Simulation summary

Formula & Case & Theory & Remark & Result \\
\hline
bare W(110) surface & reaction [C4H9S]* + ZrCl4 → Cl* + [C4H9S]ZrCl3* at a full inhibitor layer of butanethiol (bound by BuSH → C4H9S* + ½ H2; 6.1 per nm²), less one molecule per cell,, 1.48 nm² supercell & optB88-vdW//r2SCAN+rVV10 & not checked against measurements; the reference layer relaxed to a lower form & energy change of reaction from isolated reactants to adsorbed products -1.27 eV; E(separated products) − E(separated reactants) 1.62 eV \\
wz-CoO(0001) with 5.7 bridging OH nm⁻², as a model of the native oxide on cobalt & reaction O-H* + HfCp(NMe2)3 → O-Hf(NMe2)3* + CpH (HfCp(NMe2)3 = (cyclopentadienyl)tris(dimethylamido)hafnium), 1.40 nm² supercell & HSE06-D3(BJ)//r2SCAN+rVV10 & not checked against measurements & energy change of reaction from isolated reactants to adsorbed products -1.87 eV; E(separated products) − E(separated reactants) -1.40 eV; ΔE_des (gaseous product) 0.48 eV \\
bare Cu(100) & reaction [C4H9S]* + MoCl5 → Cl* + [C4H9S]MoCl4 at a full inhibitor layer of butanethiol (bound by BuSH → C4H9S* + ½ H2; 5.9 per nm²), 1.01 nm² cell & r2SCAN+rVV10 & not checked against measurements; includes a rearrangement of the surface; other bonds change too & energy change of reaction from isolated reactants to adsorbed products -0.94 eV \\
amorphous HfO2 with 6.7 OH per nm² & reaction O-H* + HfCpCl3 → O-Hf(C5H5)Cl2* + HCl (HfCpCl3 = trichloro(cyclopentadienyl)hafnium) at a full inhibitor layer of aniline (bound by aniline + OH* → C6H6N* + H2O; 4.2 per nm²), 1.19 nm² cell & optB88-vdW//r2SCAN+rVV10 & not checked against measurements; one patch of a glass that a learned potential made & E(separated products) − E(separated reactants) 2.16 eV \\